DFT results

According to DFT-r2SCAN, the (001) surface of La2SiO4Se [Pbcm] has an E_surf of 0.86 J/m2.

According to r2SCAN+rVV10, the BaLaZnTe₃ (100) surface [Pnma, no. 62] has an E_surf of 0.52 J/m2.